Calculated properties

| Formula | System | Theory | Remark | Result |
|---|---|---|---|---|
| α-cristobalite SiO2(101) with 4.9 single silanols per nm² | surface O atom (bonded to Si, and to Mo of the adsorbate; 0.2 Å below the adsorbate-free surface's top heavy atom) beside the adsorbed product of the step O-MoCl4* + H2O → O-MoCl3(OH)* + HCl (earlier: MoCl5 binds at O-H and loses Cl as HCl), coverage 0.61 per nm² | PBEsol ΔSCF on r2SCAN+rVV10 geometries | its lab check passed, but had no case like this; the product may have lower forms | core-level O 1s binding energy (from the vacuum level of the adsorbate-free surface, calibrated to one measured line) 538.30 eV; core-level O 1s binding-energy shift (relative to the substrate's own line) 0.36 eV |
| a-HfO2/a-SiO2 between TiN(001) electrodes with 1.7 extra O atoms per nm² | mean line of the regular O atoms 3 to 5.5 Å from the metal in the amorphous SiO2 in a stack | PBEsol ΔSCF on r2SCAN geometries | one small model of the interface; the oxide's binding energies are probably too high | core-level O 1s binding energy (from the Fermi level, calibrated to one measured line) 532.59 eV |
| bare Cu(111) slab | O atom (bonded to 3 Cu of the surface) of the adsorbed product of the step RuO4 → RuO3* + O*, θ = 1.14 nm⁻² | RPBE ΔSCF on r2SCAN+rVV10 geometries | its lab check passed, but had no case like this; the product may have lower forms | core-level O 1s binding energy (from the Fermi level, calibrated to one measured line) 528.82 eV |
| hydroxylated (0001) slab of wurtzite ZnO (bridging OH: 5.6 nm⁻²) | surface O atom (bonded to H and Zn, and to Hf of the adsorbate; donating an H bond to O; 0.6 Å above the adsorbate-free surface's top heavy atom) beside the adsorbed product of the step O-H* + HfCl4 → O-HfCl3* + HCl, θ = 0.92 nm⁻² | r2SCAN ΔSCF on r2SCAN+rVV10 geometries | its lab check passed, but had no case like this; the slab has an unscreened polarization field; the slab's own field lowers the top's lines by roughly 0.2 eV against the substrate's; the product may have lower forms | core-level O 1s binding energy (from the vacuum level of the adsorbate-free surface, calibrated to one measured line) 533.67 eV; core-level O 1s binding-energy shift (relative to the substrate's own line) 0.39 eV; initial-state part of the O 1s shift (relative to the substrate's own line) -0.36 eV |
| amorphous InGaZnO4 with 6.9 OH per nm² | surface O atom (bonded to H and Zn, and to Si of the adsorbate; donating an H bond to O; 0.8 Å below the adsorbate-free surface's top heavy atom; one of 2 alike) beside intact adsorbed Si2Cl6, coverage 0.86 per nm² | HSE06 ΔSCF on r2SCAN+rVV10 geometries | its lab check passed, but had no case like this; one small patch, and a learned potential made the glass; the surface is metastable, as it has a lower form; at best metastable, as a reacted form is lower; a bond of the surface opens | core-level O 1s binding energy (from the vacuum level of the adsorbate-free surface, calibrated to one measured line) 536.93 eV; core-level O 1s binding-energy shift (relative to the substrate's own line) 2.39 eV |
| amorphous Al2O3 sandwiched between Mo(110) electrodes with 6.2 additional O atoms/nm² | mean line of the regular O atoms 3 to 5.5 Å from the metal in the amorphous Al2O3 in a stack | PBEsol ΔSCF on r2SCAN geometries | one small model of the interface; the stack has a lower, rebuilt form; the oxide's binding energies are probably too high | core-level O 1s binding energy (from the Fermi level, calibrated to one measured line) 531.96 eV |
| bare TiSi2 (001) substrate (C54 phase) | O atom (bonded to C, and to Ti of the surface; one of 2 alike) of intact adsorbed W(CO)6, θ = 0.64 nm⁻² | PBEsol ΔSCF on r2SCAN+rVV10 geometries | its lab check passed, but had no case like this; the thin slab distorts; the surface is metastable, as it has a lower form; at best metastable, as a reacted form is lower | core-level O 1s binding energy (from the Fermi level, calibrated to one measured line) 530.45 eV |
| bare Rh(111) slab | O atom (bonded to O, and to 2 Rh of the surface) of intact adsorbed O2, θ = 1.01 nm⁻² | PBEsol ΔSCF on r2SCAN+rVV10 geometries | - | core-level O 1s binding energy (from the Fermi level, calibrated to one measured line) 531.55 eV |
| hydroxylated monoclinic HfO2(-111) surface (2.3 terminal OH/nm², 2.3 bridging OH/nm²) | surface O atom (bonded to 2 Hf, and to C of the adsorbate; 0.7 Å below the adsorbate-free surface's top heavy atom) beside intact adsorbed W(CO)6, θ = 0.76 nm⁻² | HSE06 ΔSCF on r2SCAN+rVV10 geometries | its lab check passed, but had no case like this; a bond of the surface opens | core-level O 1s binding energy (from the vacuum level of the adsorbate-free surface, calibrated to one measured line) 536.70 eV; core-level O 1s binding-energy shift (relative to the substrate's own line) 1.51 eV |
| GeO2 on Ge(001) | mean line of the regular O atoms inside the amorphous GeO2 in a stack | r2SCAN ΔSCF on HSE06 geometries | one small model of the interface | core-level O 1s binding energy (from the valence band maximum of Ge, calibrated to one measured line) 531.52 eV |
| amorphous Al2O3 surface with OH at an areal density of 7.2 nm⁻² | surface O atom (bonded to H and Al, and to B of the adsorbate; 0.5 Å below the adsorbate-free surface's top heavy atom) beside reacted B2H6 (rearranged), θ = 0.90 nm⁻² | PBEsol ΔSCF on r2SCAN+rVV10 geometries | its lab check passed, but had no case like this; one small patch, and a learned potential made the glass; the surface is metastable, as it has a lower form; other products may be lower | core-level O 1s binding energy (from the vacuum level of the adsorbate-free surface, calibrated to one measured line) 538.75 eV; core-level O 1s binding-energy shift (relative to the substrate's own line) 2.71 eV |
| bare Ta(110) slab | O atom (in CH3O; bonded to C, and to 3 Ta of the surface) of reacted MeOH (split into CH3O (on Ta) and H (on Ta)), θ = 0.81 nm⁻² | r2SCAN ΔSCF on r2SCAN+rVV10 geometries | other products may be lower | core-level O 1s binding energy (from the Fermi level, calibrated to one measured line) 532.45 eV |